[transition-state theory on optB88-vdW//r2SCAN+rVV10 (no better than guessing on published processes)] bare TiN(100) surface versus an amorphous Al₂O₃ surface with 7.2 OH per nm², initial uptake of tricarbonyl(cycloheptatriene)molybdenum after the inhibitor (dimethylamino)trimethylsilane (100 Pa; a layer with a one-molecule gap in each cell wherever it stays), precursor at 10 Pa (remark: r2SCAN+rVV10 missed its lab check on sticking probabilities; first steps on ideal surfaces, not a film's selectivity; one patch of a glass that a learned potential made; the slab has a lower form; this approach missed its lab check on selectivity): lg of the uptake rate on TiN(100) relative to that on Al₂O₃, at 150 °C = 12.4